With PBEsol at r2SCAN's lattice, we obtain for oxygen-site nitrogen complexed with tin-site tantalum in rutile O2Sn (q = 0, point group Cs) a N–Ta bond length at the defect of 1.902 Å.